Calculated properties

Within r2SCAN, Sr on Hf's site next to Ti on Hf's site in monoclinic HfO2 (space group P21/c) (charge -2) is found to have a QTAIM charge of a single O atom 0.9 Å away from the defect centre of -1.18 e, a QTAIM charge of a single O atom 2.2 Å away from the defect centre of -1.27 e, a QTAIM charge of a single O atom 2.4 Å away from the defect centre of -1.25 e, a QTAIM charge of a single O atom 2.6 Å away from the defect centre of -1.34 e, a QTAIM charge of a single Hf atom 3.0 Å away from the defect centre of 2.64 e and a ⟨q_Bader⟩ over 2 O atoms at 3.1 Å from the defect centre of -1.35 e.